(100)-oriented ordered Sn₀.₅Si₂Ge₁.₅C surface (space group Imm2, orthorhombic), 3.5-Å-thick slab by r2SCAN -> valence band maximum below the vacuum level 5.23 eV
(010)-oriented BaYNO surface (space group Pca2₁, orthorhombic), 8.4-Å-thick slab by r2SCAN -> valence band maximum below the vacuum level 2.12 eV